Computed values

crystal; space group; method; remark; energy of mixing from MoSSe and WSSe in the Cm structure [meV/atom]
MoW3S4Se4; P1; rev-vdW-DF2; doubtful: it includes the strain energy of another functional's geometry; -3.992